{"formula": "CuAu-ordered GaAs0.5P0.5", "sg": "P-4m2, tetragonal", "xc": "r²SCAN", "hole–LO-phonon Fröhlich coupling αh": 0.178, "binding energy E_pol of a hole polaron [meV]": 7.6, "average ħω_LO [meV]": 42}
{"formula": "Bi4La2O9", "sg": "C2, monoclinic", "xc": "r²SCAN", "hole–LO-phonon Fröhlich coupling αh": 5.33, "binding energy E_pol of a hole polaron [meV]": 279, "average ħω_LO [meV]": 49}
{"formula": "palladium tetrafluoride", "sg": "Fdd2, orthorhombic", "xc": "r²SCAN", "hole–LO-phonon Fröhlich coupling αh": 1.75, "average ħω_LO [meV]": 67}
{"formula": "GaSiTe3", "sg": "P-31m", "xc": "r2SCAN+rVV10 and r2SCAN", "hole–LO-phonon Fröhlich coupling αh": 0.530, "binding energy E_pol of a hole polaron [meV]": 9.3, "m_pol (holes) [m_e]": 0.46, "average ħω_LO [meV]": 18}